PBEsol gives AlScIn$_{2}$N$_{4}$ (Cmmm, orthorhombic) (remark: doubtful) a hole eff. mass (directional harmonic avg.) of 0.590 m_e. r2SCAN gives NaBeN (P63/mmc) (remark: doubtful) a hole eff. mass (directional harmonic avg.) of 0.670 m_e. rVV10 predicts that Y$_{2}$AsPSe$_{8}$ (C2, monoclinic) (remark: doubtful) has a hole eff. mass (directional harmonic avg.) of 1.128 m_e. r2SCAN+D3(BJ) gives RhClBr2 (C2/m) a hole eff. mass (directional harmonic avg.) of 2.300 m_e and a largest normal-mode wavenumber at the simulation cell's Brillouin-zone center of 302.3 cm⁻¹. LDA gives SrBiSe$_{3}$ (C2/m, monoclinic) a hole eff. mass (directional harmonic avg.) of 0.317 m_e. PBEsol predicts that strontium monoaluminate (Fd-3m, cubic) has a hole eff. mass (directional harmonic avg.) of 1.978 m_e, a Voigt–Reuss–Hill shear modulus of 34.10 GPa, a Hill Young's modulus E$_{H}$ of 95.45 GPa, a C11 of 174.9 GPa and a C12 of 149.9 GPa. r2SCAN gives Cs$_{2}$CaI$_{2}$Cl$_{2}$ (I4/mmm, tetragonal) a hole eff. mass (directional harmonic avg.) of 1.266 m_e and a largest normal-mode wavenumber at the simulation cell's Brillouin-zone center of 251.5 cm⁻¹. PBEsol+D3 gives RbAgH$_{2}$Cl$_{4}$ (I222, orthorhombic) (remark: doubtful) a hole eff. mass (directional harmonic avg.) of 2.462 m_e. PBEsol gives BiNbO4 (Cm) (remark: doubtful) a hole eff. mass (directional harmonic avg.) of 1.873 m_e. r2SCAN+D3(BJ) gives BaOCl (C2/m) (remark: doubtful) a hole eff. mass (directional harmonic avg.) of 5.373 m_e. LDA predicts that ScSeF (P4/nmm) has a hole eff. mass (directional harmonic avg.) of 0.448 m_e. PBEsol gives TlK$_{4}$CuO$_{2}$S (P4/mmm, tetragonal) (remark: doubtful) a hole eff. mass (directional harmonic avg.) of 3.883 m_e. WC gives Al2BP2As (P3m1) a hole eff. mass (directional harmonic avg.) of 0.273 m_e. PBEsol predicts that Al4PAsSb2 (Pmm2) has a hole eff. mass (directional harmonic avg.) of 0.222 m_e, a Voigt–Reuss–Hill shear modulus of 33.74 GPa, a Hill Young's modulus E$_{H}$ of 86.24 GPa, a Poisson's ratio ν$_{H}$ in the Hill approximation of 0.278 and an empirically estimated Vickers hardness of 5.095 GPa. r2SCAN predicts that KBeP (P6$_{3}$/mmc, hexagonal) has a hole eff. mass (directional harmonic avg.) of 0.416 m_e. r2SCAN predicts that Mg$_{3}$ZnSeTe$_{3}$ (Pm, monoclinic) has a hole eff. mass (directional harmonic avg.) of 0.443 m_e.